Calculations on rhombohedral CuIn in R-3m with DFT-PBE yield a mean density of states in a window of roughly ±0.2 eV centred on EF of 0.365 states/eV per atom and a ⟨vF⟩ of 11.99 10⁵ m/s.
With PBE0@PBE, we obtain for orthorhombic WMoO₆ in Imma (ε_biax = +0.5% in the (100) plane) a calculated minimum direct band gap of 2.383 eV.